Simulation summary

r²SCAN run on cubic AlCdIrTi (space group #216) finished: directional harmonic mean hole mass ⟨1/m_h*⟩⁻¹ = 0.696 m0